Calculated properties

intermetallic LuSn₂, (001)-oriented film, about 8 Å thick by HSE12s => electron work function 4.00 eV
lanthanum palladium copper germanide La₂PdCuGe₂ (P-6m2), (11-20) face, 8.6 Å film by r2SCAN+SOC => electron work function 3.80 eV
intermetallic MgV₅Ru₆, (001)-oriented film, about 13 Å thick ({110} on the underlying cubic axes) by AM05 => electron work function 4.51 eV
ScTiNi (P-62m), (10-10) surface, 9.1 Å film by r2SCAN meta-GGA => electron work function 3.50 eV
niobium molybdenum nitride NbMoN (P4/nmm), (100) face, 7.7 Å film by TM => electron work function 3.85 eV
Y3C (R-3m), (11-20) surface, 7.1 Å film by HSE06 hybrid DFT => electron work function 2.75 eV
(10-11) intermetallic RhCo₄ surface (R-3m), 8.8 Å film by DFT-LDA => electron work function 4.97 eV
Ta2NbP (Cmcm), (010) surface, 4.8 Å film by mBEEF => electron work function 4.28 eV
cesium platinum oxide Cs₃PtO₄ (I4/mmm), (100) face, 13.5 Å film by DFT (PBEsol) => electron work function 4.21 eV
magnesium iridium silicide Mg₂IrSi₂ (P4/mbm), (100) face, 9.3 Å film by r2SCAN meta-GGA => electron work function 3.97 eV
zirconium gold arsenide Zr₄AuAs (P4/mcc), (101) face, 6.3 Å film by r2SCAN meta-GGA => electron work function 3.58 eV
tantalum gallium carbide Ta₄Ga₂C (Pbam), (100) face, 7.2 Å film by GAM => electron work function 4.22 eV
intermetallic Ti₂MoAl₃, (100)-oriented film, about 8 Å thick (on the ordered crystal's own axes), with Si for the outermost Al by DFT-LDA => electron work function 4.02 eV
Mn8N, (111) film, about 8 Å thick, with Ni for the outermost Mn by r2SCAN meta-GGA (remark: doubtful) => electron work function 5.11 eV
(010) intermetallic LaYPt₂ surface (Amm2), 5.7 Å film by HISS => electron work function 3.29 eV
(100) intermetallic Mg₄CuZn surface (I422), 16.4 Å film by HSE12s => electron work function 3.49 eV
LaY2In6 (P6/mmm), (10-10) surface, 7.4 Å film by DFT-LDA => electron work function 4.37 eV
NiCu (I41/amd), (001) surface, 15.7 Å film by HSE06 hybrid DFT (remark: doubtful) => electron work function 4.06 eV
(100) intermetallic Zr₃NbBi surface (C2/m), 10.9 Å film by r2SCAN+SOC => electron work function 3.52 eV
(110) intermetallic Ca₅Mg₄Y surface (P4/mmm), 10.9 Å film by DFT (PBEsol) => electron work function 3.01 eV
intermetallic Cu₃Sn, (0001)-oriented film, about 8 Å thick, with Al for the outermost Sn by r2SCAN meta-GGA => electron work function 4.81 eV
Sc3Pd2Al3Si (P-62m), (10-10) surface, 18.4 Å film by OFR2 => electron work function 3.50 eV
(110) intermetallic Ag₂CuIn₄ surface (C2/m), 8.1 Å film by HSE12s => electron work function 3.99 eV
(110) intermetallic Zr₄AgZn surface (P4/mmm), 9.2 Å film by HSE06 hybrid DFT => electron work function 4.11 eV
VNiGa (I4mm), (110) surface, 11.3 Å film by r2SCAN meta-GGA => electron work function 4.49 eV
Pt2AgZn2, (100) film, about 7 Å thick (on the ordered crystal's own axes) by HSE06 hybrid DFT => electron work function 4.57 eV
strontium nickel germanide SrNi₂Ge (R-3m), (11-20) face, 6.1 Å film by HISS => electron work function 3.12 eV
(100) ScSbTe surface (I4/mmm), 8.3 Å film by WC => electron work function 4.25 eV
intermetallic MgAg₃Zn₃, (0001)-oriented film, about 9 Å thick (on the ordered crystal's own axes), with Hg for the outermost Ag by DFT (PBEsol) => electron work function 4.37 eV
zirconium titanium nitride Zr₃Ti₂N₅ (I4/mmm), (110) face, 8.9 Å film by r2SCAN+D3(BJ)-ATM => electron work function 2.06 eV
Pt7Pd2 (P-31m), (0001) surface, 6.8 Å film by DFT-LDA => electron work function 6.15 eV
cobalt(III) chloride (CoCl₃), V_Co[0] center in a sheet, 32-atom cell by DFT-LDA (remark: doubtful) => electron work function 6.91 eV